Compound & Space group & Case & Functional & Remark & Result \\
\hline
HfSbTe & Immm & (100) surface, 7.7 Å film & TM & doubtful: it includes the strain energy of another functional's geometry & specific surface energy 1.30 J/m2 \\
VNiGa & P63/mmc & - & MACE-MPA-0 (machine-learned potential) & - & lowest ω_opt(Γ) (< 0 if imaginary) 58.14 cm-1 \\
tetragonal Ta3In & P4/mmm, No. 123 & - & r²SCAN & - & lattice parameter along the a axis 3.431 Å; lattice parameter c 6.354 Å; density 14.60 g/cm3; average nearest-neighbour interatomic distance 2.869 Å; avg. distance from Ta to its 8 NNs 2.877 Å \\
tetragonal HfZrMoZn & P4mm, No. 99 & - & MACE-MPA-0 (machine-learned potential) & - & formation enthalpy -0.19 eV/atom \\
orthorhombic Pd4Au & Immm, No. 71 & (001) face, 20.8 Å film & optPBE-vdW & doubtful: it includes the strain energy of another functional's geometry & specific surface energy 1.79 J/m2 \\
chalcopyrite CuAlTe2 & - & Ti-for-Al substitution (Ti_Al), 1 in 8 & WC & - & net spin magnetization integrated over the cell 1 μB; highest spin magnetic moment among all atomic sites 1.077 μB \\
monoclinic Ba3Pt7B2 & C2/m, No. 12 & - & r²SCAN & - & lattice parameter along the a axis 9.873 Å; cell parameter along the b axis 5.708 Å; lattice parameter c 8.549 Å \\
monoclinic Na2AgCl3 & C2/m, No. 12 & - & HSE & - & calculated band gap E_g 4.01 eV \\
trigonal Ta2NbV2N5 & P3m1, No. 156 & Mo-for-vanadium substitution (Mo_V) (site 1 of 2), 1 in 8 & r²SCAN & - & energy of substitution 1.34 eV \\
cubic MgRuCoGe & F-43m, No. 216 & (110) face, 10.4 Å film & r2SCAN+rVV10 & - & work function φ 4.32 eV \\
orthorhombic Ba2CaZn11 & Immm, No. 71 & - & GGA-PBEsol & - & density 5.845 g/cm3; average nearest-neighbour interatomic distance 2.703 Å; lattice parameter along the a axis 4.336 Å; cell parameter along the b axis 9.164 Å; lattice parameter c 14.78 Å; avg. distance from Ca to its 17 NNs 3.317 Å \\
SnPd7Te8 & P3m1 & close pair & HSEsol & doubtful: it includes the strain energy of another functional's geometry & defect pairing energy (negative when pairing is favourable) -0.181 eV \\